Task: estimate the transition-state theory on HSE06-D3(BJ)//r2SCAN+rVV10 result for the reaction O-Hf(NEt2)3* + H → O-Hf(NEt2)2* + HNEt2 (ligand's removal by a hydrogen atom; following O-H* + Hf(NEt2)4 → O-Hf(NEt2)3* + HNEt2; the grafted Hf is bonded to one O and one OH of the surface) on SiO$_2$(101) surface (α-cristobalite) bearing 4.9 OH/nm² as single silanols (in-plane supercell area 1.63 nm²) (remark: not checked against measurements; a lower path may exist).
Answer: log10 of the rate of crossing the barrier in s⁻¹ (from the gas at 1 Torr, per free site, 100 °C) -0.8, log10 of the rate of crossing the barrier in s⁻¹ (from the gas at 1 Torr, per free site, 200 °C) 0.5, log10 of the rate of crossing the barrier in s⁻¹ (from the gas at 1 Torr, per free site, 300 °C) 1.3 and log10 of the rate of crossing the barrier in s⁻¹ (from the gas at 1 Torr, per free site, 400 °C) 1.9